Computed values

formula  space group  case  theory  remark  result
YSc₂In₃N₆  Pmmm, no. 47  point defect Si_N (next to 4 In and 2 Sc), on 1 of 24 sublattice sites  r2SCAN+D3(BJ)  -  total magnetic moment per cell 1 μ_B; largest local spin magnetic moment μ_spin 0.265 μ_B
sulphotsumoite (Bi₃Te₂S)  -  point defect Nb_Bi (next to 3 S), on 1 of 18 sublattice sites  rVV10  doubtful: the moment doesn't fit the electron count, so bands are partly filled on this k-mesh  total magnetic moment per cell 1.674 μ_B; largest local spin magnetic moment μ_spin 0.579 μ_B
Ni₃In₂Bi  P6̄m2, no. 187  point defect Bi_Ni⁰, 36-atom simulation cell  HSE06  -  density of states within about 0.4 eV of the Fermi energy 0.355 states/eV per atom
FeGa3  P42/mnm  -  optB88-vdW  -  computed largest spacing between adjacent energy levels near the Fermi level 0.418 eV; computed energy gap between occupied and unoccupied states 0.418 eV
Ni6GaAl5  Cmmm  (010) surface, 18.3 Å film  HISS  doubtful: it includes the strain energy of another functional's geometry  surface energy 1.9 J m-2
In₃GaAl₄P₈  P3m1, no. 156  point defect V_P⁰ (site 8 of 8), 48-atom simulation cell  r2SCAN  -  total magnetic moment per cell 1 μ_B; largest local spin magnetic moment μ_spin 0.106 μ_B
Ti₂TaZn₆  P6/mmm, no. 191  -  PBEsol  without LO-TO splitting  highest Γ-point phonon frequency 272 1/cm
LaAsP  P2₁/c, no. 14  -  HSEsol+SOC  -  computed band-gap energy 0.3 eV
NiSn₂  Pnma, no. 62  (010)-oriented surface, 8.0 Å thick film  LDA  doubtful: it includes the strain energy of another functional's geometry  surface energy 1.1 J m-2
Ag₂Cu₃  -  (101)-oriented slab, thickness: approx. 8 Å  HSE06  -  work function 4.2 eV
BaPdSi₃  I4mm, no. 107  (100)-oriented surface, 8.7 Å thick film  LDA  doubtful: it includes the strain energy of another functional's geometry  surface energy 1.0 J m-2
MgY₂Ag  P4/mmm, no. 123  (110)-oriented surface, 13.0 Å thick film  HISS  -  computed band-gap energy 0.0 eV
WCo₂Ni  I4̄m2, no. 119  -  BEEF-vdW  -  density of states within about 0.4 eV of the Fermi energy 1.014 states/eV per atom; spin polarization near the Fermi level -34.75 %; largest local spin magnetic moment μ_spin 0.757 μ_B
SrMg₄Zn  Pmma, no. 51  -  LDA  -  density of states within about 0.4 eV of the Fermi energy 0.491 states/eV per atom
Ta₃Mo  -  (100)-oriented slab, around 9 Å thick, {110} surface in the parent cubic setting, substitutional Cr on the outermost Mo sites  HISS  -  density of states within about 0.2 eV of the Fermi energy 0.647 states/eV per atom
Zr2NbCN2  I4/mmm  (110) surface, 9.0 Å film  LDA  doubtful: it includes the strain energy of another functional's geometry  surface energy 2.0 J m-2
Sr2AgAl  P21/m  (010) surface, 9.3 Å film  HSE06  -  work function 2.8 eV
Ba2Ag2Cu2Se3S  Cm  -  MACE-MPA-0 (machine-learned potential)  -  E_f -0.9 eV atom⁻¹
Co₂Pd₃Ni₄  C2/m, no. 12  -  SevenNet-0 (machine-learned potential)  -  volume per atom 12 A^3/atom
IrCoNi2Al4  I4mm  (100) surface, 6.0 Å film  HSE06  -  computed band-gap energy 0.0 eV
SrPd₄Si  Pmma, no. 51  point defect V_Si⁰, 24-atom simulation cell  OFR2  -  density of states within about 0.4 eV of the Fermi energy 0.461 states/eV per atom
Sr₃ZrFe₂O₉  P3̄m1, no. 164  -  WC  -  density of states within about 0.4 eV of the Fermi energy 0.249 states/eV per atom; spin polarization near the Fermi level -16.31 %; largest local spin magnetic moment μ_spin 2.846 μ_B
CdSbO₂Cl  P2₁/m, no. 11  (110)-oriented surface, 13.2 Å thick film  HSE06  -  surface energy 0.3 J m-2
Fe₄Pt₅Ni  P4/mmm, no. 123  (110)-oriented surface, 7.6 Å thick film  HSE06  doubtful: the cells may be in different spin or electronic states, so their differences needn't come from the stated change  net magnetic moment μ 1.6 μB/atom